formula; space group; case; theory; heat of solution of Cu [eV]; heat of solution of Cu at saturation [eV]; change of volume by one atom of Cu [Å³]; excess of the heat at saturation over that from the element [eV]
Zr3Ru4Ga; P4/mmm; Cu at infinite dilution; r²SCAN; 0.65; 0.65; 0.2; 0.00
V6Fe7; R-3m; Cu at infinite dilution; r²SCAN; 0.19; 0.19; 0.4; 0.00
Ti2InN MAX phase; -; Cu at infinite dilution; r²SCAN; -0.11; -0.09; -5.0; 0.02
TaMo2; Fmmm; Cu at infinite dilution; r²SCAN; 1.25; 1.25; -4.4; 0.00
Ta2CoSi2; C2/m; dilute Cu solute; r²SCAN; -0.02; 0.17; 1.5; 0.19
Ta4Nb2C5; C2/m; Cu at infinite dilution; r²SCAN; 2.60; 2.60; 8.2; 0.00
Co3Pd; P6_3/mmc; Cu at infinite dilution; r²SCAN; 0.37; 0.58; -3.3; 0.21
V2Mo2C3; C2/m; Cu at infinite dilution; r²SCAN; 1.91; 1.91; -1.0; 0.00